DFT results

1. MnMg6Se8 [Fm-3m, cubic], at 300 K: r2SCAN κph 3.7 W/m-K, κL (isotopically pure) 3.8 W/m-K, lattice thermal conductivity κL for 100 nm grains 2.7 W/m-K, phononic thermal diffusivity 2.0 mm²/s, constant-volume volumetric heat capacity ρc_v 1.83 MJ/(m³ K), heat-capacity-weighted mean anharmonic linewidth relative to frequency (%) 2.1
2. indium tantalate (InTaO4) [C2/m, monoclinic]: r2SCAN conduction-band Fröhlich electron–phonon coupling constant 2.18, electron polaron binding energy 162 meV, e⁻ polaron eff. mass 1.1 mₑ, Fröhlich electron-phonon coupling parameter for holes 5.59, average ħω_LO 72 meV
3. zinc orthovanadate (Zn3V2O8) [Cmce, orthorhombic], holes: HSE06 + spin-orbit coupling thermoelectric power (TEP) at 900 K with doping of 1e+18 per cubic centimetre 771 μV K⁻¹, thermoelectric power (TEP) at 900 K with doping of 1e+19 per cubic centimetre 573 μV K⁻¹, thermoelectric power (TEP) at 900 K with doping of 1e+20 per cubic centimetre 377 μV K⁻¹, thermoelectric power (TEP) at 900 K with doping of 1e+21 per cubic centimetre 195 μV K⁻¹
4. magnesium scandium selenide spinel, electrons: r2SCAN + spin-orbit coupling thermoelectric power (TEP) at 900 K with doping of 1e+18 per cubic centimetre -626 μV K⁻¹, thermoelectric power (TEP) at 900 K with doping of 1e+19 per cubic centimetre -430 μV K⁻¹, thermoelectric power (TEP) at 900 K with doping of 1e+20 per cubic centimetre -253 μV K⁻¹, thermoelectric power (TEP) at 900 K with doping of 1e+21 per cubic centimetre -124 μV K⁻¹
5. BaSi2S5 [Fd-3m, cubic]: r2SCAN+rVV10 heat of formation -1.3 eV atom⁻¹
6. calcite-type indium borate [R-3c, rhombohedral]: r2SCAN rms atomic displacement of indium per Cartesian direction at 298 K 0.063 Å, rms atomic displacement of boron per Cartesian direction at 298 K 0.068 Å, rms atomic displacement of oxygen per Cartesian direction at 298 K 0.078 Å
7. Al2Zn3Se6 [R3, rhombohedral], holes: HSE06 + spin-orbit coupling maximum PF/τ at 300 K 7.4 ×10¹⁰ W/(m K² s), maximum PF/τ at 600 K 20 ×10¹⁰ W/(m K² s), maximum PF/τ at 900 K 33 ×10¹⁰ W/(m K² s)
8. STPP (Na5P3O10) [C2/c, monoclinic], holes: HSE06 + spin-orbit coupling (remark: The holes are so heavy that they may hop rather than move in bands, which the calculation assumes) thermoelectric power (TEP) at 300 K with doping of 1e+18 per cubic centimetre 808 μV K⁻¹, thermoelectric power (TEP) at 300 K with doping of 1e+19 per cubic centimetre 610 μV K⁻¹, thermoelectric power (TEP) at 300 K with doping of 1e+20 per cubic centimetre 411 μV K⁻¹, thermoelectric power (TEP) at 300 K with doping of 1e+21 per cubic centimetre 212 μV K⁻¹